First-principles data

orthorhombic KLiMoO<sub>4</sub>·H<sub>2</sub>O in #61 | HSE06 | calculated least direct gap 6.10 eV | calculated band gap with spin-orbit coupling 6.08 eV